DFT results

compound, case, method, remark, "core-level Hf 4f7/2 binding energy (from the vacuum level of the adsorbate-free surface, calibrated to one measured line) [eV]"
hydroxyl-covered monoclinic HfO2(-111) with OH densities of 2.3 nm⁻² (terminal) and 2.3 nm⁻² (bridging), "surface Hf atom (bonded to 6 O, and to O of the adsorbate; 1.6 Å below the adsorbate-free surface's top heavy atom; one of 3 alike) beside intact adsorbed W(CO)6, at a coverage of 0.76/nm²", PBEsol ΔSCF on r2SCAN+rVV10 geometries, "its lab check passed, but had no case like this; its calibration, in a metal, may not carry over; a bond of the surface opens; less sure for a transition metal in a compound", 21.05